{"compound": "an O vacancy near the interface of amorphous Al2O3 on β-Ga2O3(-201)", "system": "0.7 Å into the amorphous Al2O3 from interface 2, total charge +1, reaction: H in the O vacancy → the vacancy + H on a nearby anion", "method": "r²SCAN + transition-state theory with a kT/h prefactor", "remark": "one path at one site in one model; not checked against measurements", "decadic logarithm of the forward rate constant in 1/s, corrected for zero-point energy, at 125 °C": -18.2, "decadic logarithm of the forward rate constant in 1/s, corrected for zero-point energy, at 400 °C": -5.3}
{"compound": "regular Al-O bond near the interface of Al2O3 on cation-terminated In0.5Ga0.5As(001)", "system": "1.3 Å into the amorphous Al2O3 from interface 1, the upper cation-terminated (001) face of In0.5Ga0.5As against Al2O3, total charge 0, reaction: among the atoms of Al-O + H2, a step that breaks Ga-O, O-Al, O-Al and H-H and forms Ga-H, In-O and O-H", "method": "HISS + transition-state theory with a kT/h prefactor", "remark": "one path at one site in one model; a more direct path may be much lower; the start differs between HSE06 and r2SCAN; not checked against measurements", "decadic logarithm of the forward rate constant in 1/s, corrected for zero-point energy, at 125 °C": -16.5, "decadic logarithm of the forward rate constant in 1/s, corrected for zero-point energy, at 400 °C": -4.3}
{"compound": "a Si dangling bond (backed by two O and one Si) near the interface of SiO2 on Si(110)", "system": "1.4 Å into the amorphous SiO2 from interface 1, total charge 0, reaction: Si• + H2 → Si-H + H", "method": "LC-ωPBE + transition-state theory with a kT/h prefactor", "remark": "one path at one site in one model; the released atom ends up bonded, not free; the same calculation in HSE06 missed its lab check", "decadic logarithm of the forward rate constant in 1/s, corrected for zero-point energy, at 125 °C": 4.4, "decadic logarithm of the forward rate constant in 1/s, corrected for zero-point energy, at 400 °C": 8.1, "log10 of the backward rate constant in s⁻¹, including ZPE correction, at 125 °C": 6.2, "log10 of the backward rate constant in s⁻¹, including ZPE correction, at 400 °C": 9.2}
{"compound": "normal In-O bond near the interface of a-Al₂O₃ on a-InGaZnO₄", "system": "3.3 Å into the amorphous InGaZnO4 from interface 2, total charge 0, reaction: In-O + H2 → In-H + H-O", "method": "HSE06 + transition-state theory with a kT/h prefactor", "remark": "one path at one site in one model; may include a change elsewhere in the stack; not checked against measurements", "decadic logarithm of the forward rate constant in 1/s, corrected for zero-point energy, at 125 °C": 0.5, "decadic logarithm of the forward rate constant in 1/s, corrected for zero-point energy, at 400 °C": 5.8}
{"compound": "threefold-coordinated Ge with two Si and one Ge neighbours and an unpaired dangling bond, near SiO₂ on relaxed Si₀.₅Ge₀.₅(001)", "system": "1.4 Å into the Si0.5Ge0.5 from interface 1, total charge 0, reaction: Ge-H → bare Ge + H in a nearby bond", "method": "HSE06 + transition-state theory with a kT/h prefactor", "remark": "one path at one site in one model; this method missed its lab check", "decadic logarithm of the forward rate constant in 1/s, corrected for zero-point energy, at 125 °C": -14.2, "decadic logarithm of the forward rate constant in 1/s, corrected for zero-point energy, at 400 °C": -2.9, "log10 of the backward rate constant in s⁻¹, including ZPE correction, at 125 °C": 6.4, "log10 of the backward rate constant in s⁻¹, including ZPE correction, at 400 °C": 9.3}
{"compound": "near-interface Si dangling bond with three N back-bonds at Si₃N₄ on both polar faces of Al₀.₂₅Ga₀.₇₅N", "system": "5.1 Å into the amorphous Si3N4 from interface 2, the N face, (000-1), of Al0.25Ga0.75N against Si3N4, total charge 0, reaction: Si-H + H′2 → Si-H′ + HH′", "method": "RPBE + transition-state theory with a kT/h prefactor", "remark": "one path at one site in one model; not checked against measurements", "decadic logarithm of the forward rate constant in 1/s, corrected for zero-point energy, at 125 °C": -14.0, "decadic logarithm of the forward rate constant in 1/s, corrected for zero-point energy, at 400 °C": -2.8}
{"compound": "a Si dangling bond (backed by two Si and one O) near the interface of HfO2/SiO2 on Si(001)", "system": "0.6 Å into the Si from interface 1, the upper (001) face of Si against SiO2, total charge 0, reaction: Si• + HF → Si-F + H", "method": "HISS + transition-state theory with a kT/h prefactor", "remark": "one path at one site in one model; the molecule starts bonded to another atom; the released atom ends up bonded, not free; not checked against measurements", "decadic logarithm of the forward rate constant in 1/s, corrected for zero-point energy, at 125 °C": -10.3, "decadic logarithm of the forward rate constant in 1/s, corrected for zero-point energy, at 400 °C": -0.6}
{"compound": "oxygen vacancy near the a-Al₂O₃/a-InGaZn₄O₇ interface", "system": "6.7 Å into the amorphous InGaZn4O7 from interface 2, total charge +1, reaction: H in the O vacancy → the vacancy + H on a nearby anion", "method": "r²SCAN + transition-state theory with a kT/h prefactor", "remark": "one path at one site in one model; not checked against measurements", "decadic logarithm of the forward rate constant in 1/s, corrected for zero-point energy, at 125 °C": -3.3, "decadic logarithm of the forward rate constant in 1/s, corrected for zero-point energy, at 400 °C": 3.6}
{"compound": "O-vacancy defect near the interface between Si₄O₅N₂ and Si(001)", "system": "0.3 Å into the amorphous Si4O5N2 from interface 1, total charge +1, reaction: Si-H-Si → Si-Si + H on a nearby anion", "method": "HISS + transition-state theory with a kT/h prefactor", "remark": "one path at one site in one model; an end point may not be fully relaxed; more than one step, with one saddle converged; the path dips below its start; not checked against measurements", "decadic logarithm of the forward rate constant in 1/s, corrected for zero-point energy, at 125 °C": -10.2, "decadic logarithm of the forward rate constant in 1/s, corrected for zero-point energy, at 400 °C": -0.6}
{"compound": "normal Zn-O bond near the interface of a-HfO₂ on a-InGaZn₄O₇", "system": "0.2 Å into the amorphous HfO2 from interface 1, total charge 0, reaction: among the atoms of Zn-O + H2O, a step that breaks O-Hf and O-H and forms Ga-O, Zn-O, Zn-O, O-Hf and O-H", "method": "HISS + transition-state theory with a kT/h prefactor", "remark": "one path at one site in one model; a more direct path may be much lower; an end point may not be fully relaxed; not checked against measurements", "decadic logarithm of the forward rate constant in 1/s, corrected for zero-point energy, at 125 °C": 3.1, "decadic logarithm of the forward rate constant in 1/s, corrected for zero-point energy, at 400 °C": 7.4}
{"compound": "near-interface Si dangling bond with three N back-bonds at Si₃N₄ on both polar faces of GaN", "system": "1.0 Å into the amorphous Si3N4 from interface 2, the N face, (000-1), of GaN against Si3N4, total charge +1, reaction: Si-H + H on an anion → bare Si + H2", "method": "HISS + transition-state theory with a kT/h prefactor", "remark": "one path at one site in one model; the bonds that change differ from those named; not checked against measurements", "decadic logarithm of the forward rate constant in 1/s, corrected for zero-point energy, at 125 °C": -10.9, "decadic logarithm of the forward rate constant in 1/s, corrected for zero-point energy, at 400 °C": -1.0, "log10 of the backward rate constant in s⁻¹, including ZPE correction, at 125 °C": 8.4, "log10 of the backward rate constant in s⁻¹, including ZPE correction, at 400 °C": 10.5}
{"compound": "near-interface N dangling bond with three Ga back bonds for SiO₂ on polar-oriented Al₀.₂₅Ga₀.₇₅N", "system": "0.9 Å into the Al0.25Ga0.75N from interface 2, the N face, (000-1), of Al0.25Ga0.75N against SiO2, total charge 0, reaction: N• + H2 → N-H + H", "method": "HSE06 + transition-state theory with a kT/h prefactor", "remark": "one path at one site in one model; a route with other bond changes is lower; a higher saddle may be missing; not checked against measurements", "decadic logarithm of the forward rate constant in 1/s, corrected for zero-point energy, at 125 °C": -1.6, "decadic logarithm of the forward rate constant in 1/s, corrected for zero-point energy, at 400 °C": 4.5, "log10 of the backward rate constant in s⁻¹, including ZPE correction, at 125 °C": -6.7, "log10 of the backward rate constant in s⁻¹, including ZPE correction, at 400 °C": 1.5}
{"compound": "a Ge dangling bond (backed by three Ge) near the interface of GeO2 on Ge(001)", "system": "1.5 Å into the Ge from interface 2, total charge 0, reaction: Ge• + H2 → Ge-H + H", "method": "HISS + transition-state theory with a kT/h prefactor", "remark": "one path at one site in one model; the released atom ends up bonded, not free; the reactants have a lower arrangement; not checked against measurements", "decadic logarithm of the forward rate constant in 1/s, corrected for zero-point energy, at 125 °C": 2.3, "decadic logarithm of the forward rate constant in 1/s, corrected for zero-point energy, at 400 °C": 6.9}
{"compound": "a regular O atom near the interface of amorphous Al2O3 on ZnO(11-20)", "system": "5.3 Å into the amorphous Al2O3 from interface 1, total charge +1, reaction: O-H → H on another O, sought towards the channel's middle", "method": "HISS + transition-state theory with a kT/h prefactor", "remark": "one path at one site in one model; not checked against measurements", "decadic logarithm of the forward rate constant in 1/s, corrected for zero-point energy, at 125 °C": 0.8, "decadic logarithm of the forward rate constant in 1/s, corrected for zero-point energy, at 400 °C": 6.0, "log10 of the backward rate constant in s⁻¹, including ZPE correction, at 125 °C": 0.5, "log10 of the backward rate constant in s⁻¹, including ZPE correction, at 400 °C": 5.8}
{"compound": "defect-free O site near the all-amorphous interface of HfO₂ on InGaZnO₄", "system": "2.0 Å into the amorphous InGaZnO4 from interface 2, total charge +1, reaction: O-H → H on another O, sought towards the channel's middle", "method": "r²SCAN + transition-state theory with a kT/h prefactor", "remark": "one path at one site in one model; may include a change elsewhere in the stack; more than one step, with one saddle converged; not checked against measurements", "decadic logarithm of the forward rate constant in 1/s, corrected for zero-point energy, at 125 °C": 2.6, "decadic logarithm of the forward rate constant in 1/s, corrected for zero-point energy, at 400 °C": 7.0, "log10 of the backward rate constant in s⁻¹, including ZPE correction, at 125 °C": -2.5, "log10 of the backward rate constant in s⁻¹, including ZPE correction, at 400 °C": 4.0}
{"compound": "an O vacancy near the interface of SiO2 on GaN(1-100)", "system": "0.7 Å into the amorphous SiO2 from interface 1, total charge +1, reaction: H in the O vacancy → the vacancy + H on a nearby anion", "method": "r²SCAN + transition-state theory with a kT/h prefactor", "remark": "one path at one site in one model; not checked against measurements", "decadic logarithm of the forward rate constant in 1/s, corrected for zero-point energy, at 125 °C": -3.9, "decadic logarithm of the forward rate constant in 1/s, corrected for zero-point energy, at 400 °C": 3.2, "log10 of the backward rate constant in s⁻¹, including ZPE correction, at 125 °C": 10.6, "log10 of the backward rate constant in s⁻¹, including ZPE correction, at 400 °C": 11.8}
{"compound": "pristine Zn–O bond near the a-SiO₂/a-InGaZnO₄ interface (structural model 2)", "system": "0.1 Å into the amorphous SiO2 from interface 1, total charge 0, reaction: Zn-O + H2 → Zn-H + H-O", "method": "r²SCAN + transition-state theory with a kT/h prefactor", "remark": "one path at one site in one model; may include a change elsewhere in the stack; not checked against measurements", "decadic logarithm of the forward rate constant in 1/s, corrected for zero-point energy, at 125 °C": -5.5, "decadic logarithm of the forward rate constant in 1/s, corrected for zero-point energy, at 400 °C": 2.3, "log10 of the backward rate constant in s⁻¹, including ZPE correction, at 125 °C": -1.7, "log10 of the backward rate constant in s⁻¹, including ZPE correction, at 400 °C": 4.5}
{"compound": "N dangling bond (backed by two Si) near the interface of nitrided SiO2 on Si0.75Ge0.25(110) strained to Si", "system": "0.3 Å into the amorphous SiO2 from interface 2, total charge 0, reaction: N• + H2 → N-H + H", "method": "RPBE + transition-state theory with a kT/h prefactor", "remark": "one path at one site in one model; the released atom ends up bonded, not free; the reactants have a lower arrangement; not checked against measurements", "decadic logarithm of the forward rate constant in 1/s, corrected for zero-point energy, at 125 °C": 4.8, "decadic logarithm of the forward rate constant in 1/s, corrected for zero-point energy, at 400 °C": 8.3}
{"compound": "oxygen vacancy near the a-HfO₂/a-Al₂O₃ interface", "system": "1.9 Å into the amorphous Al2O3 from interface 1, total charge 0, reaction: the O vacancy + H2 → 2 H on its cations", "method": "r²SCAN + transition-state theory with a kT/h prefactor", "remark": "one path at one site in one model; not checked against measurements", "decadic logarithm of the forward rate constant in 1/s, corrected for zero-point energy, at 125 °C": 3.7, "decadic logarithm of the forward rate constant in 1/s, corrected for zero-point energy, at 400 °C": 7.7, "log10 of the backward rate constant in s⁻¹, including ZPE correction, at 125 °C": -11.8, "log10 of the backward rate constant in s⁻¹, including ZPE correction, at 400 °C": -1.5}
{"compound": "Si dangling bond backed by two C and one N near the nitrided SiO2/4H-SiC(11-20) interface", "system": "0.6 Å into the 4H-SiC from interface 1, total charge 0, reaction: Si• + HF → Si-F + H", "method": "HISS + transition-state theory with a kT/h prefactor", "remark": "one path at one site in one model; not checked against measurements", "decadic logarithm of the forward rate constant in 1/s, corrected for zero-point energy, at 125 °C": 3.4, "decadic logarithm of the forward rate constant in 1/s, corrected for zero-point energy, at 400 °C": 7.5}
{"compound": "Ga dangling bond with two As and one O back-bond near the Al₂O₃/Ga-terminated GaAs(001) interface", "system": "0.8 Å into the GaAs from interface 1, the upper cation-terminated (001) face of GaAs against Al2O3, total charge 0, reaction: Ga• + H2O → Ga-OH + H", "method": "HSE06 + transition-state theory with a kT/h prefactor", "remark": "one path at one site in one model; the released atom ends up bonded, not free; an end point may not be fully relaxed; more than one step, with one saddle converged; not checked against measurements", "decadic logarithm of the forward rate constant in 1/s, corrected for zero-point energy, at 125 °C": 4.4, "decadic logarithm of the forward rate constant in 1/s, corrected for zero-point energy, at 400 °C": 8.1}
{"compound": "an O vacancy near the interface of HfO2 on Si(001)", "system": "1.1 Å into the amorphous HfO2 from interface 1, the upper (001) face of Si against HfO2, total charge +1, reaction: H in the O vacancy → the vacancy + H on a nearby anion", "method": "HSE06 + transition-state theory with a kT/h prefactor", "remark": "one path at one site in one model; not checked against measurements", "decadic logarithm of the forward rate constant in 1/s, corrected for zero-point energy, at 125 °C": -5.4, "decadic logarithm of the forward rate constant in 1/s, corrected for zero-point energy, at 400 °C": 2.3}
{"compound": "N dangling bond (backed by two Si) near the interface of Si₃N₄ on Si(001)", "system": "1.6 Å into the amorphous Si3N4 from interface 1, total charge +1, reaction: among the atoms of N-H + H on an anion, a step that breaks Si-Si, N-H and N-H and forms Si-N, Si-H and N-H", "method": "HISS + transition-state theory with a kT/h prefactor", "remark": "one path at one site in one model; a more direct path may be much lower; more than one step, with one saddle converged; a lower spin state wasn't relaxed; not checked against measurements", "decadic logarithm of the forward rate constant in 1/s, corrected for zero-point energy, at 125 °C": -37.1, "decadic logarithm of the forward rate constant in 1/s, corrected for zero-point energy, at 400 °C": -16.5, "log10 of the backward rate constant in s⁻¹, including ZPE correction, at 125 °C": -45.8, "log10 of the backward rate constant in s⁻¹, including ZPE correction, at 400 °C": -21.6}
{"compound": "an O vacancy near the interface of amorphous Al2O3 on amorphous In3GaZn2O8", "system": "1.3 Å into the amorphous In3GaZn2O8 from interface 1, total charge +2, reaction: H in the O vacancy + H on a nearby anion → the vacancy + H2", "method": "HSE06 + transition-state theory with a kT/h prefactor", "remark": "one path at one site in one model; not checked against measurements", "decadic logarithm of the forward rate constant in 1/s, corrected for zero-point energy, at 125 °C": -1.1, "decadic logarithm of the forward rate constant in 1/s, corrected for zero-point energy, at 400 °C": 4.9, "log10 of the backward rate constant in s⁻¹, including ZPE correction, at 125 °C": 5.4, "log10 of the backward rate constant in s⁻¹, including ZPE correction, at 400 °C": 8.7}
{"compound": "oxygen vacancy near the a-HfO₂/a-InGa₃Zn₂O₈ interface", "system": "1.0 Å into the amorphous HfO2 from interface 1, total charge +1, reaction: H in the O vacancy → the vacancy + H on a nearby anion", "method": "r²SCAN + transition-state theory with a kT/h prefactor", "remark": "one path at one site in one model; not checked against measurements", "decadic logarithm of the forward rate constant in 1/s, corrected for zero-point energy, at 125 °C": -18.0, "decadic logarithm of the forward rate constant in 1/s, corrected for zero-point energy, at 400 °C": -5.1}
{"compound": "a Si dangling bond (backed by three Si) near the interface of Si2N2O on Si(001)", "system": "1.0 Å into the Si from interface 2, total charge 0, reaction: Si-H → bare Si + H in a nearby bond", "method": "RPBE + transition-state theory with a kT/h prefactor", "remark": "one path at one site in one model; the same calculation in HSE06 missed its lab check", "decadic logarithm of the forward rate constant in 1/s, corrected for zero-point energy, at 125 °C": -13.8, "decadic logarithm of the forward rate constant in 1/s, corrected for zero-point energy, at 400 °C": -2.7, "log10 of the backward rate constant in s⁻¹, including ZPE correction, at 125 °C": 7.7, "log10 of the backward rate constant in s⁻¹, including ZPE correction, at 400 °C": 10.0}
{"compound": "an O vacancy near the interface of amorphous SiO2 on β-Ga2O3(-201)", "system": "1.0 Å into the β-Ga2O3 from interface 1, total charge +1, reaction: H in the O vacancy → the vacancy + H on a nearby anion", "method": "HISS + transition-state theory with a kT/h prefactor", "remark": "one path at one site in one model; not checked against measurements", "decadic logarithm of the forward rate constant in 1/s, corrected for zero-point energy, at 125 °C": -15.1, "decadic logarithm of the forward rate constant in 1/s, corrected for zero-point energy, at 400 °C": -3.4, "log10 of the backward rate constant in s⁻¹, including ZPE correction, at 125 °C": 9.1, "log10 of the backward rate constant in s⁻¹, including ZPE correction, at 400 °C": 10.9}
{"compound": "near-interface Si dangling bond with three Si back-bonds at Al₂O₃/Si(001)", "system": "0.9 Å into the Si from interface 1, the upper (001) face of Si against Al2O3, total charge 0, reaction: Si-H → bare Si + H in a nearby bond", "method": "HISS + transition-state theory with a kT/h prefactor", "remark": "one path at one site in one model; the same calculation in HSE06 missed its lab check", "decadic logarithm of the forward rate constant in 1/s, corrected for zero-point energy, at 125 °C": -14.5, "decadic logarithm of the forward rate constant in 1/s, corrected for zero-point energy, at 400 °C": -3.1}
{"compound": "oxygen vacancy near the a-ZrO₂/a-SiO₂ interface", "system": "2.0 Å into the amorphous ZrO2 from interface 1, total charge +1, reaction: H in the O vacancy → the vacancy + H on a nearby anion", "method": "HISS + transition-state theory with a kT/h prefactor", "remark": "one path at one site in one model; not checked against measurements", "decadic logarithm of the forward rate constant in 1/s, corrected for zero-point energy, at 125 °C": -24.4, "decadic logarithm of the forward rate constant in 1/s, corrected for zero-point energy, at 400 °C": -8.9}
{"compound": "a Si dangling bond (backed by two Ge and one O) near the interface of HfO2/SiO2 on Si0.75Ge0.25(001) strained to Si", "system": "0.4 Å into the Si0.75Ge0.25 from interface 4, the lower (001) face of Si0.75Ge0.25 against SiO2, total charge 0, reaction: Si• + HCl → Si-Cl + H", "method": "RPBE + transition-state theory with a kT/h prefactor", "remark": "one path at one site in one model; the released atom ends up bonded, not free; not checked against measurements", "decadic logarithm of the forward rate constant in 1/s, corrected for zero-point energy, at 125 °C": 5.3, "decadic logarithm of the forward rate constant in 1/s, corrected for zero-point energy, at 400 °C": 8.7}
{"compound": "oxygen vacancy near the a-HfO₂/a-In₃GaZn₂O₈ interface", "system": "2.0 Å into the amorphous In3GaZn2O8 from interface 2, total charge +2, reaction: H in the O vacancy + H on a nearby anion → the vacancy + H2", "method": "HSE06 + transition-state theory with a kT/h prefactor", "remark": "one path at one site in one model; not checked against measurements", "decadic logarithm of the forward rate constant in 1/s, corrected for zero-point energy, at 125 °C": -2.7, "decadic logarithm of the forward rate constant in 1/s, corrected for zero-point energy, at 400 °C": 3.9, "log10 of the backward rate constant in s⁻¹, including ZPE correction, at 125 °C": 11.0, "log10 of the backward rate constant in s⁻¹, including ZPE correction, at 400 °C": 12.0}
{"compound": "oxygen vacancy near the a-HfO₂/a-SiO₂ interface", "system": "2.0 Å into the amorphous HfO2 from interface 1, total charge +1, reaction: H in the O vacancy → the vacancy + H on a nearby anion", "method": "HISS + transition-state theory with a kT/h prefactor", "remark": "one path at one site in one model; not checked against measurements", "decadic logarithm of the forward rate constant in 1/s, corrected for zero-point energy, at 125 °C": -25.4, "decadic logarithm of the forward rate constant in 1/s, corrected for zero-point energy, at 400 °C": -9.5}